Computed values

Formula; Space group; Theory; Result
YAuIn; P-62m; r2SCAN; "unscreened Drude plasma energy 3.41 eV; lowest unscreened intraband plasma energy over electric-field directions 1.73 eV; lowest-energy plasmon 12.38 eV; solar energy absorption of an opaque layer 42 %; visible transmittance T_vis at a film thickness of 10 nm 25 %; spectral width of the hyperbolic regime 0.30 eV"
strontium magnesium iridium oxide (SrMgIrO6); P312; r2SCAN; "plasma energy ħω_p 0.70 eV; rms band velocity at the Fermi level 1.05 ×10⁵ m/s; ρλ 116 ×10⁻¹⁶ Ω m²; lowest plasma frequency ω_p 0.59 eV; plasma frequency along the direction where it is highest 0.75 eV; best-axis ρλ 107 ×10⁻¹⁶ Ω m²"
lithium thorium telluride (Li2ThTe3); C2/m; r2SCAN+rVV10; V/N 29.3 Å³ per atom
Y4Ir4Ga; C2/m; r2SCAN; "n(Y 4d) per atom summed over filled states 2.0; occupied Y 4d band center relative to the Fermi level -2.58 eV; n(Ir 5d) per atom summed over filled states 8.1; occupied Ir 5d band center relative to the Fermi level -2.74 eV; n(Ga 4s) per atom summed over filled states 1.2; occupied Ga 4s band center relative to the Fermi level -7.28 eV"